Computed values

zinc molybdenum oxide (100) (I-4, no. 82), on: cation by r2SCAN+U -> energy change upon NH3 adsorption on a metal or metalloid ion -1.21 eV
AgAuV2O6 (010) (Cmcm, no. 63), on: cation by r2SCAN+U -> energy change upon NH3 adsorption on a metal or metalloid ion -0.79 eV